DFT results

a bilayer of SnSSe (S-Sn-Se from the bottom) on PtSe2 sliding from AbC AcB to AbC BaC stacking, sites lettered from the bottom, anions in capitals, strained to a common lattice by HSE06-D3(BJ) on r²SCAN+rVV10 geometries (remark: not checked against measurements) -> change in the potential step ΔV = V(vacuum above) − V(vacuum below) -154.3 mV, 2D ferroelectric polarization (half the magnitude of the out-of-plane dipole change per area on switching) 0.683 pC/m
the gas-phase silylation BBr3 + Si2Cl6 → BBr2SiCl3 + SiBrCl3 by ωB97X-D3(BJ) -> activation entropy ΔS‡ at 298 K and 1 bar for the singlet pathway from isolated reactants -196.6 J/(mol K), ZPE(TS) − ΣZPE(isolated reactants) for the singlet path 0.4 kJ/mol